Computed values

When an atomically thin sheet of HfSSeTe2Zr is calculated with r²SCAN, the work function is 5.03 eV.

We ran GGA-PBE on an atomically thin sheet of S2Ta (+1% in-plane biaxial strain) and found that its work function is 5.96 eV.

We ran PW91 on an atomically thin sheet of Ca2ClFeO3 (-2% in-plane biaxial strain) and found that its work function is 4.71 eV.

We ran GGA-PBEsol on an atomically thin sheet of O2SiV2 and found that its work function is 5.66 eV.

When a sheet of TaNbTe4 is calculated with GGA-PBEsol, the work function is 5.04 eV.

When an atomically thin sheet of SSeV (fixed MoSSe cell) is calculated with GGA-PBE (remark: doubtful), the work function is 5.75 eV.

When an atomically thin sheet of NbSe2 is calculated with GGA-PBEsol, the work function is 5.57 eV.

We ran GGA-PBEsol on an atomically thin sheet of SSnTe (remark: doubtful) and found that its work function is 4.97 eV.

When an atomically thin sheet of NbS2Se2W is calculated with GGA-PBE, the work function is 5.60 eV.

We ran GGA-PBEsol on an atomically thin sheet of MnPTe3 (-3% in-plane biaxial strain) and found that its work function is 4.10 eV.

When a sheet of GeSc2Te4 (+2.4% biaxial strain in its plane) is calculated with DFT-LDA (remark: doubtful), the work function is 5.18 eV.

We ran GGA-PBE on an atomically thin sheet of NbS8W3 and found that its work function is 5.74 eV.

We ran GGA-PBE on an atomically thin sheet of ReTe4W and found that its work function is 4.32 eV.

When a sheet of TaMoS4 (on the lattice of TaMoSe4) is calculated with r²SCAN+rVV10, the work function is 6.21 eV.

When an atomically thin sheet of C (uniaxial strain εyy = +1%, y in-plane and ⊥ shortest lattice vector) is calculated with HSE (remark: doubtful), the work function is 4.31 eV.

When a sheet of MoS2 is calculated with GGA-PBEsol, the work function is 5.72 eV.

When an atomically thin sheet of MoS2Se2Sn is calculated with GGA-PBE, the work function is 5.77 eV.

When an atomically thin sheet of NiO is calculated with HSE (remark: doubtful: this k-mesh is coarse for a metal), the work function is 5.19 eV.

We ran GGA-PBE on an atomically thin sheet of HfSe2Te2V (remark: doubtful) and found that its work function is 5.16 eV.

When an atomically thin sheet of GaSbSnTe4 is calculated with r²SCAN (remark: doubtful), the work function is 4.44 eV.

When an atomically thin sheet of STeTi is calculated with GGA-PBE (remark: doubtful), the work function is 5.02 eV.

When an atomically thin sheet of GePTe2Ti is calculated with r²SCAN (remark: doubtful), the work function is 4.98 eV.

We ran GGA-PBEsol on an atomically thin sheet of GaSbTe3 and found that its work function is 4.96 eV.

We ran GGA-PBE on an atomically thin sheet of Te2Zr (uniaxially strained by +1% along a shortest lattice vector) and found that its work function is 4.82 eV.